Computed values

BiSb (space group Fm-3m) by r²SCAN+rVV10 -> bulk modulus K 59 GPa
InSn2Te2Se (space group Imm2, orthorhombic), (101) facet by r2SCAN -> specific surface energy 0.15 J m⁻²
CrFe3Si4 (space group R3, rhombohedral) by r2SCAN -> shear modulus 134 GPa, Young's modulus (Y) 326 GPa
Cs4TlInSb4 (space group Pnma, orthorhombic) by r²SCAN+rVV10 -> bulk modulus K 15 GPa